DFT results

crystal & functional & result \\
\hline
cyclo[CH2CHCHCHCHCH] adsorbed on Mo(321) & rev-vdW-DF2 & closest C(ads)–Mo(surf) contact 2.27 Å; longest C–C bond in the adsorbed species 1.53 Å \\
Cp adsorbed on Mo/N-terminated β-Mo2N(001) & rev-vdW-DF2 & closest C(ads)–Mo(surf) contact 2.31 Å; closest H(ads)–Mo(surf) contact 2.13 Å; longest C–C bond in the adsorbed species 1.48 Å \\